crystal	space group	case	method	result
FePSe	P21/c	neutral P vacancy, 48-atom cell	DFT (r2SCAN)	net spin magnetic moment per cell 5 μB; maximum spin magnetic moment on a single atom 2.181 μB
RuBa2N2	I4/mmm	neutral native ruthenium interstitial, 25-atom host supercell	DFT (r2SCAN)	maximum host-atom displacement 1.187 Å
In4GaPAs4	Cm	-	MACE-MPA-0 (machine-learned potential)	heat of formation -0.3 eV/atom
Ti2ZrSe6	C2/m	atomically thin sheet, 1 layer thick	r²SCAN+D3(BJ)	E_vac − E_VBM 5.5 eV